Simulation summary

* Ni₆Ga₂Si (P6̄2m): PBE shear modulus 62 GPa, Young's modulus E 165 GPa
* CaBeC (P63/mmc): r²SCAN shear modulus 84 GPa, Young's modulus E 200 GPa
* VReRuP (I4̄): r²SCAN shear modulus 77 GPa, Young's modulus E 212 GPa
* YSbTe (P4/nmm): r²SCAN shear modulus 30 GPa, Young's modulus E 78 GPa